Computed values

monoclinic CsGaSe2 [C2/c, monoclinic] / GGA-PBE / computed band gap: 2.38 eV
triclinic NiMn2NbO6 [P1, triclinic] / r²SCAN / largest atomic moment: 3.94 μB / magnetisation: 0.00 T / lead of parallel spins over the best other order: -57.1 meV per magnetic atom
orthorhombic LaTa5B4C2 [Pmmm, orthorhombic], non-spin-polarized / GGA-PBE / formation energy: -0.58 eV/atom
tetragonal MnFePt2 [P4/mmm, tetragonal] / r2SCAN+rVV10 / formation energy: -0.50 eV/atom
MoTeS [P3m1] / the learned potential PET-MAD, at its own relaxed structure and not DFT's / volume in a learned potential, at its own relaxed structure: 23.67 Å³ per atom / formation energy in a learned potential, at its own relaxed structures: -0.534 eV per atom / energy above rivals in a learned potential, at its own relaxed structures: 112 meV per atom
cubic ZrAu [Pm-3m, cubic] / GGA-PBE / net magnetic moment: 0.00 μB/atom
rhombohedral Au2IBr [R3, rhombohedral] / HSE / computed band gap: 2.16 eV
monoclinic AuSiAs [Cc, monoclinic] / r2SCAN+rVV10 / formation energy: 0.06 eV/atom